DFT results

At the DFT (LDA) level, Sc-doped wurtzite AlN with Sc on 33.3% of cation sites ((0001) film, +1% biaxial strain, Al32Sc16N48 SQS cell, homogeneous polarization switching via the h-BN-like structure) (remark: the same calculation in r2SCAN+rVV10 missed its lab check; real films switch at far lower fields) shows an intrinsic coercive field from the maximum slope of the switching path, forward of 13.9 MV/cm and an intrinsic coercive field from the maximum slope of the switching path, backward of 13.9 MV/cm.
At the DFT-PBEsol level, orthorhombic Pca2_1 HfO2 with La and Al on 3.12% and 3.12% of the cation sites and compensating V_O on 1.56% of the O sites (stress-free, one Hf30LaAlO63 SQS, homogeneous ferroelectric reversal, oxygen shifting across the cation planes via the Pbcm phase) (remark: the same calculation in r2SCAN+rVV10 missed its lab check; real films switch at far lower fields) shows an intrinsic coercive field from the maximum slope of the switching path, forward of 18.3 MV/cm and an intrinsic coercive field from the maximum slope of the switching path, backward of 16.4 MV/cm.
According to r²SCAN+rVV10, the polar Pca2₁ phase of HfO2 with 12.5 cat.% Sc and 12.5 cat.% Nb (stress-free, one Hf24Sc4Nb4O64 SQS, homogeneous ferroelectric reversal, oxygen shifting across the cation planes via the Pbcm phase) (remark: this method missed its lab check; real films switch at far lower fields) has an intrinsic coercive field from the maximum slope of the switching path, forward of 17.4 MV/cm and an intrinsic coercive field from the maximum slope of the switching path, backward of 16.8 MV/cm.
At the DFT (LDA) level, Ge-doped, O-deficient polar orthorhombic Pca2_1 Hf0.5Zr0.5O2 with Ge on 6.25% of cation sites and uncompensated vacancies on 1.56% of O sites (stress-free, one Hf15Zr15Ge2O63 SQS, homogeneous ferroelectric reversal, oxygen shifting across the cation planes via the Pbcm phase) (remark: the same calculation in r2SCAN+rVV10 missed its lab check; real films switch at far lower fields) shows an intrinsic coercive field from the maximum slope of the switching path, forward of 15.1 MV/cm and an intrinsic coercive field from the maximum slope of the switching path, backward of 14.1 MV/cm.
According to r²SCAN+rVV10, polar orthorhombic (Pca21) Hf0.5Zr0.5O2 with Ga on 3.12% of the cation sites and Ta on 3.12% of the cation sites (stress-free, one quasi-random Hf15Zr15GaTaO64 cell, uniform polarization reversal through the tetragonal structure) (remark: this method missed its lab check; real films switch at far lower fields) has an intrinsic coercive field from the maximum slope of the switching path, forward of 11.6 MV/cm and an intrinsic coercive field from the maximum slope of the switching path, backward of 11.9 MV/cm.
At the DFT-PBEsol level, wurtzite-type GaN with zinc substituted on 16.7% and silicon on 16.7% of the cation sites (zero external stress, single Ga32Zn8Si8N48 SQS cell, concerted ferroelectric switching via layered hexagonal geometry) (remark: the same calculation in r2SCAN+rVV10 missed its lab check; real films switch at far lower fields) shows an intrinsic coercive field from the maximum slope of the switching path, forward of 41.9 MV/cm and an intrinsic coercive field from the maximum slope of the switching path, backward of 42.5 MV/cm.
According to DFT-r2SCAN, La-doped wurtzite AlN with La on 8.33% of cation sites, filling adjacent (0001) planes one after another (zero stress, Al44La4N48 supercell, homogeneous polarization switching via the layered hexagonal phase) (remark: the same calculation in r2SCAN+rVV10 missed its lab check; real films switch at far lower fields) has an intrinsic coercive field from the maximum slope of the switching path, forward of 34.5 MV/cm and an intrinsic coercive field from the maximum slope of the switching path, backward of 34.5 MV/cm.
At the DFT-r2SCAN level, polar orthorhombic (Pca21) HfO2 ((111) film at -1% biaxial strain, uniform polarization reversal with oxygen crossing the cation planes, through Pbcm) (remark: the same calculation in r2SCAN+rVV10 missed its lab check; real films switch at far lower fields) shows an intrinsic coercive field from the maximum slope of the switching path, forward of 18.2 MV/cm and an intrinsic coercive field from the maximum slope of the switching path, backward of 18.2 MV/cm.
According to DFT-PBEsol, orthorhombic Pca2₁ ZrO2 (biaxial strain +2% in the (001) film plane, domain-wall-free switching through Pbcm with oxygen anions penetrating the cation planes) (remark: the same calculation in r2SCAN+rVV10 missed its lab check; real films switch at far lower fields) has an intrinsic coercive field from the maximum slope of the switching path, forward of 13.9 MV/cm and an intrinsic coercive field from the maximum slope of the switching path, backward of 13.9 MV/cm.
At the DFT (LDA) level, polar orthorhombic (Pca21) ZrO2 with Zn on 6.25% of the cation sites and compensating vacancies on 3.12% of the O sites (stress-free, one quasi-random Zr30Zn2O62 cell, uniform polarization reversal with the polar and spacer layers swapping roles) (remark: the same calculation in r2SCAN+rVV10 missed its lab check; real films switch at far lower fields) shows an intrinsic coercive field from the maximum slope of the switching path, forward of 9.2 MV/cm and an intrinsic coercive field from the maximum slope of the switching path, backward of 4.2 MV/cm.
According to DFT-r2SCAN, Sc-doped wurtzite AlN with Sc on 27.1% of cation sites ((0001) film, -1% biaxial strain, Al35Sc13N48 SQS cell, homogeneous polarization switching via the h-BN-like structure) (remark: the same calculation in r2SCAN+rVV10 missed its lab check; real films switch at far lower fields) has an intrinsic coercive field from the maximum slope of the switching path, forward of 31.0 MV/cm and an intrinsic coercive field from the maximum slope of the switching path, backward of 30.6 MV/cm.
At the DFT (LDA) level, B4-type GaN with 16.7% of its cation sites occupied by Sc, columnar dopant ordering along the c axis (zero stress, Ga40Sc8N48 supercell, homogeneous polarization switching via the layered hexagonal phase) (remark: the same calculation in r2SCAN+rVV10 missed its lab check; real films switch at far lower fields) shows an intrinsic coercive field from the maximum slope of the switching path, forward of 32.9 MV/cm and an intrinsic coercive field from the maximum slope of the switching path, backward of 32.8 MV/cm.